Task: estimate the r2SCAN+rVV10 result for C14H12Cl2N2 (#14).
Answer: E_form 0.0 eV atom⁻¹

Task: estimate the r2SCAN+rVV10 result for gibbsite Al(OH)3 (P21/c).
Answer: E_form -1.9 eV atom⁻¹
As measured, Al(OH)3 (P21/c) has a formation enthalpy of -2586.7 kJ/mol for Al2O3(H2O)3 (gibbsite/bayerite, 298.15 K).

Q: What does r2SCAN+rVV10 give for RbLiNbCl6 (P-31c)?
A: The E_form is -1.9 eV atom⁻¹.

Q: What does r²SCAN give for V2FeCoP2 (#26)?
A: The E_form is -0.8 eV atom⁻¹.

Task: estimate the r²SCAN result for Nb2Zn3Al3 (#47).
Answer: E_form -0.3 eV atom⁻¹

Q: What does r2SCAN+rVV10 give for GdInTeSe (#160)?
A: The E_form is -1.3 eV atom⁻¹.

Q: What does r²SCAN give for U2ZrS5 (#62)?
A: The E_form is -1.9 eV atom⁻¹.

Task: estimate the r²SCAN result for LaPtAl6 (P4/mmm).
Answer: E_form -0.7 eV atom⁻¹